Simulation summary

compound  system  functional  remark  result
W(110) with adsorbed WHO2Cl  -  r2SCAN+rVV10//rev-vdW-DF2  the same calculation in rev-vdW-DF2 missed its lab check; some starts fell apart, so it may be short-lived  formation energy referenced to solid W and gas-phase HCl, H2O and H2 -4.05 eV
beta-SiC  Ca atom occupying a C lattice site, defect charge +3, spin moment 1 μ_B, off-site Ca configuration, scattering by free carriers excluded  PBEsol (partly with r2SCAN force constants) + T-matrix and Boltzmann transport  the same calculation in r2SCAN missed its lab check on dopants that give free carriers; the defect's scattering is probably a little low; leaves out scattering by the defect's spin or reorientation; may not be converged in the phonon mesh; rough, as it's largely extrapolated to long waves; from a small supercell, whose images affect the defect strongly  lattice thermal conductivity (LTC) with 1 × 10^21 defects/cm^3 at T = 300 K 58.6 W/m·K